Task: estimate the optB88-vdW result for the P_C defect in Hf2CSb [No. 166] (substitution level 1/7).
Answer: electronic DOS in a window of about ±0.4 eV centered on the Fermi energy 0.518 states/eV per atom

Task: estimate the rVV10 result for I substituting for Se in Cu3PSe4 [P-43m] (1 in 16).
Answer: electronic DOS in a window of about ±0.4 eV centered on the Fermi energy 0.403 states/eV per atom

Q: What does TM give for the Ti_Ta defect in AlCoIrTa [No. 99] (substitution level 1/8)?
A: The electronic DOS in a window of about ±0.4 eV centered on the Fermi energy is 0.644 states/eV per atom.

Q: What does PBEsol give for the H_i (q = 0) defect in Sc3SiS2 [No. 71] (30 atoms per supercell)?
A: The electronic DOS in a window of about ±0.4 eV centered on the Fermi energy is 0.332 states/eV per atom.

Q: What does r2SCAN give for ZrFe4Si2 [P42/mnm]?
A: The electronic DOS in a window of about ±0.4 eV centered on the Fermi energy is 0.647 states/eV per atom, the degree of spin polarisation around E_F is -21.15 % and the largest on-site spin moment is 2.482 μ_B.

Task: estimate the MS0 result for the Pd_Cu defect in CuBaSi [No. 187] (substitution level 1/12).
Answer: electronic DOS in a window of about ±0.4 eV centered on the Fermi energy 0.658 states/eV per atom

Q: What does mBEEF give for the Au_Mo defect in A15 Mo3Ge (substitution level 1/24)?
A: The electronic DOS in a window of about ±0.4 eV centered on the Fermi energy is 0.538 states/eV per atom.

Task: estimate the LDA result for a vanadium dopant on a Ti site (site 1 of 3) in Mo2Ti5C7 [No. 166] (doped with 20% vanadium).
Answer: electronic DOS in a window of about ±0.4 eV centered on the Fermi energy 0.345 states/eV per atom

Q: What does LDA give for GaIn8Mg6 [No. 148]?
A: The electronic DOS in a window of about ±0.4 eV centered on the Fermi energy is 0.395 states/eV per atom.

Q: What does HISS give for the Se_Ni (q = 0) defect (4-fold site) in Ni5AgSe8 [No. 119] (28 atoms per supercell)?
A: The electronic DOS in a window of about ±0.4 eV centered on the Fermi energy is 0.385 states/eV per atom.

Task: estimate the HSE06 result for the V_Ge (q = 0) defect (site 11 of 15) in Ge15C [No. 1] (32 atoms per supercell).
Answer: electronic DOS in a window of about ±0.4 eV centered on the Fermi energy 0.133 states/eV per atom

Q: What does r2SCAN give for Mo2W4VTa [No. 115]?
A: The electronic DOS in a window of about ±0.4 eV centered on the Fermi energy is 0.433 states/eV per atom.

Task: estimate the PBEsol+SOC result for FeCoNi3 [Cm].
Answer: electronic DOS in a window of about ±0.4 eV centered on the Fermi energy 1.090 states/eV per atom, largest on-site spin moment 2.675 μ_B and maximum absolute site-resolved orbital moment m_orb 0.072 μ_B

Q: What does r2SCAN-L give for CuAuSrGe2 [No. 119]?
A: The electronic DOS in a window of about ±0.4 eV centered on the Fermi energy is 0.332 states/eV per atom.

Q: What does r2SCAN give for Zn substituting for Pd (next to 1 In, 6 Pd and 7 Ti) in Ti2Pd3In [P-3m1] (1 in 18)?
A: The electronic DOS in a window of about ±0.4 eV centered on the Fermi energy is 0.783 states/eV per atom.

Task: estimate the r2SCAN result for Sn2GeTe4 [C2/m].
Answer: electronic DOS in a window of about ±0.4 eV centered on the Fermi energy 0.377 states/eV per atom, Hill shear modulus 16.38 GPa, E_Hill 42.87 GPa, isotropic Poisson ratio (VRH) 0.309, longitudinal sound velocity v_l (polycrystalline) 3.098 km/s and transverse elastic wave velocity in the polycrystal 1.629 km/s